DFT results

Compound; Case; Functional; Remark; Result
substitutional Si on the Ta site in amorphous Ta₃₉Al₁₄N₄₇; mean over sites; r²SCAN; "not checked against measurements; a learned potential made the glass; some hops don't start from their lowest state; only 2 sites gave a value; sites were chosen for an easy hop of the host's atom"; "defect-pair binding energy with a neighbouring V_Ta (positive: attractive, negative: repulsive) 0.15 eV; relative activation energy for vacancy hopping vs Ta (barrier difference less binding) -0.64 eV"
Mg on Ta's site in amorphous TaB2; mean over sites; r²SCAN; "not checked against measurements; a learned potential made the glass; sites were chosen for an easy hop of the host's atom"; "defect-pair binding energy with a neighbouring V_Ta (positive: attractive, negative: repulsive) 0.09 eV; migration barrier into a neighboring Ta vacancy 0.79 eV; relative activation energy for vacancy hopping vs Ta (barrier difference less binding) -1.46 eV"
substitutional Bi on the Ta site in amorphous Ta₄N; mean over sites; RPBE on r²SCAN geometries; "not checked against measurements; a learned potential made the glass; some hops differ from the host atom's; only 2 sites gave a value; sites were chosen for an easy hop of the host's atom"; defect-pair binding energy with a neighbouring V_Ta (positive: attractive, negative: repulsive) 0.64 eV
substitutional Zn on the Ta site in amorphous Ta₅₀Si₂₀N₃₀; mean over sites; RPBE on r²SCAN geometries; "not checked against measurements; a learned potential made the glass; sites were chosen for an easy hop of the host's atom"; defect-pair binding energy with a neighbouring V_Ta (positive: attractive, negative: repulsive) 0.15 eV